Calculated properties

Calculations on Cu6SnO8 in No. 225 with MACE-MPA-0 (machine-learned potential) yield a bulk modulus of 126 GPa.
With rVV10, we obtain for 2H-NbSe2 (remark: doubtful: a label or description may not fit the structure that was computed) a bulk modulus of 46 GPa. In the lab, NbSe2 (P63/mmc) shows a bulk modulus of 41 GPa.
With LDA, we obtain for CaTiS3 in No. 221 a bulk modulus of 87 GPa.
With PET-OMat-S (machine-learned potential), we obtain for Rb2PbCl4 in No. 12 (remark: doubtful: it relaxed to a cell whose proportions differ from the given one's by over 8%) a bulk modulus of 13 GPa.